LDA gives rhombohedral HfWCN (R3m, #160) a calculated band gap of 0.0 eV.
PBEsol gives trigonal ordered CuIn₀.₅Ga₀.₅O₂ (P-3m1, #164) (-1.2% strain applied along the [1-100] axis) a mean transverse strain of 0.329 %.